Simulation summary

| Compound | Symmetry | Case | Theory | Share of the heat-carrying phonons' scattering that is by four-phonon collisions at 900 K by the Boltzmann equation in HSE06 [%] | Free path beyond which half of the heat is carried at 900 K by the Boltzmann equation in HSE06 [nm] |
|---|---|---|---|---|---|
| ordered Sc1.5In0.5N | P63/mmc, No. 194 | temperature: 900 | HSE06 hybrid DFT | 11.8 | 7.3 |